Computed values

formula & symmetry & system & expt. & functional & remark & net moment [μB per atom] \\
\hline
tetragonal CeCuOTe & P4/nmm, No. 129 & - & - & GGA-PBEsol & - & 0.2 \\
RuRhNi2Cu8 & I4/mmm & - & - & WC & - & 0.1 \\
orthorhombic Se$_5$V & Cmcm, No. 63 & ultrathin sheet, thickness 1 layer & - & LDA & - & 0.2 \\
orthorhombic Au$_2$Co$_2$Cu$_4$Ru & Immm, No. 71 & - & - & r²SCAN & - & 0.7 \\
Fe2O3 & - & (100) film, about 10 Å thick & - & GGA-PBEsol & - & 0.7 \\
monoclinic C$_3$Cr$_2$Ta$_2$(001) & C2/m, No. 12 & slab thickness = 9.7 Å & - & BEEF-vdW & - & 0.2 \\
trigonal Cu$_5$Ni & P-3m1, No. 164 & - & - & HSE12s & - & 0.2 \\
MnCoPt2Ni2 & P2/m & (110) surface, 13.7 Å film & - & HSE & - & 1.5 \\
CrAlSe3 & P21/m & - & - & HSE & - & 0.6 \\
monoclinic B$_8$CrW$_5$ & C2, No. 5 & - & - & GGA-PBEsol & - & 0.0 \\
monoclinic FePt (iron platinum) & C2/m, No. 12 & - & FePt (L1_0, P4/mmm): saturation moment per atom = 1.7 μB (approximate value, magnetometry) & r²SCAN & - & 1.8 \\
monoclinic Co$_2$Cu$_5$(100) & C2/m, No. 12 & slab thickness = 12.3 Å & - & optPBE-vdW & - & 0.4 \\
rhombohedral BrEu$_2$P & R-3m, No. 166 & - & - & BEEF-vdW & - & 3.5 \\
hexagonal CoCu$_3$(11-20) & P-6m2, No. 187 & slab thickness = 5.0 Å & - & r²SCAN & - & 0.5 \\
tetragonal MnO$_6$Sr$_2$Te(100) & I4/m, No. 87 & slab thickness = 11.2 Å & - & HISS & not the ground state & 0.4 \\
orthorhombic PuSb$_2$ (plutonium diantimonide) & Cmce, No. 64 & - & - & r²SCAN & - & 1.6 \\